Computed values

Si: silicon with 1 In and 2 Si added, in charge state +2, structure 2dfcf1 | PBEsol | ΔE vs. initial structure 2.46 eV